[r²SCAN] NaBeP (P63/mmc): E_form = -0.59 eV atom⁻¹
[rev-vdW-DF2] Mo6RuAlC4 (P-6m2) (remark: doubtful: it includes the strain energy of another functional's geometry): E_form = -0.03 eV atom⁻¹
[PBEsol] HfAu4Zn (Cmmm): E_form = -0.42 eV atom⁻¹
[r²SCAN] BeCd3SeTe3 (Pmm2): E_form = -0.54 eV atom⁻¹
[SCAN+rVV10] Sn2Te3 (R-3m): E_form = -0.16 eV atom⁻¹
[HSE06] W4Rh (R-3m) (remark: doubtful: it includes the strain energy of another functional's geometry): E_form = 0.20 eV atom⁻¹
[SCAN] Cu3PS4 (P-43m) (remark: doubtful: it includes the strain energy of another functional's geometry): E_form = -0.34 eV atom⁻¹
[MACE-MPA-0 (machine-learned potential)] Ti6N (Cmmm): E_form = -0.53 eV atom⁻¹
[r²SCAN] Pb2PtSeS2 (C2/c): E_form = -0.40 eV atom⁻¹
[MACE-MPA-0 (machine-learned potential)] Ti3AuN2 (P63/mmc): E_form = -1.34 eV atom⁻¹
[r²SCAN] Cs2MoBr5 (P4/mmm) (remark: not the ground state): E_form = -1.55 eV atom⁻¹
[HSE06] Pb2Be4S3Se3 (P3m1): E_form = -0.68 eV atom⁻¹